DFT results

We ran r2SCAN meta-GGA on CuIr₃₁ [#221] (NSP calculation) and found that its E_form is 0.01 eV/atom.
When pyrite-type N₂Sn is calculated with r2SCAN meta-GGA, the E_form is 0.35 eV/atom.
We ran r2SCAN+rVV10 on Ga₂H₈Mg [#164] and found that its E_form is -0.01 eV/atom.
We ran r2SCAN+rVV10 on Na2ZnGe3 [Cm] and found that its E_form is -0.13 eV/atom.
When CdCo₄ [#87] is calculated with r2SCAN meta-GGA, the E_form is 0.18 eV/atom.
When CuRbSe₃Zr [#63] is calculated with r2SCAN+rVV10, the E_form is -1.33 eV/atom.
We ran r2SCAN meta-GGA on Y2FeC4 [Ibam] and found that its E_form is -0.35 eV/atom.
Experimentally, AuI (P42/ncm) has a formation enthalpy of 0 eV/atom (298 K). When AuI [#138] is calculated with r2SCAN+rVV10, the E_form is -0.03 eV/atom.